Simulation summary

crystal & space group & method & compression modulus [GPa] \\
\hline
cubic Rh-Cu compound RhCu$_7$ & Fm$\bar{3}$m & PET-OMat-S (machine-learned potential) & 155 \\
cubic Zr-Cu-Ga compound ZrCu$_2$Ga & Fm$\bar{3}$m & HSE06 & 134 \\
cubic CSc$_3$Si & Pm$\bar{3}$m & MACE-MPA-0 (machine-learned potential) & 107 \\
cubic Cu-Au-In compound Cu$_3$AuIn$_8$ & Pm$\bar{3}$m & PBEsol & 71 \\
rhombohedral Cd$_3$Mg$_2$S$_3$Se$_2$ & R3m & PET-OMat-S (machine-learned potential) & 50 \\
cubic Mg-La-Au-Ga compound MgLaAuGa & F$\bar{4}$3m & PET-OMat-S (machine-learned potential) & 61 \\
orthorhombic Y-Ir-Ga compound Y$_2$Ir$_2$Ga & Immm & PBEsol & 136 \\
Na2MgGeTe4 & I-42m & PET-OMAD-S (machine-learned potential) & 22 \\
CuInSn & P4/nmm & PET-OMat-S (machine-learned potential) & 57 \\
rhombohedral Ca$_2$Pd$_3$As (calcium palladium arsenide) & R$\bar{3}$m & SevenNet-l3i5 (machine-learned potential) & 93 \\
monoclinic CsF$_6$Ge$_2$Rb & Pm & PBEsol & 14 \\
HfGe3Zr4N2 & Fmmm & PBEsol & 118 \\
tetragonal KNaOsO$_4$ (potassium sodium osmium oxide) & I$\bar{4}$ & PBEsol & 18 \\
tetragonal Al$_3$AsSb$_2$ & P$\bar{4}$m2 & PBEsol & 59 \\
orthorhombic Y$_2$NiZnSi$_2$ (yttrium nickel zinc silicide) & Pmm2 & HSE06 & 97 \\
tetragonal MgCdO$_2$ (magnesium cadmium oxide) & I$\bar{4}$2d & PET-OMAD-S (machine-learned potential) & 110 \\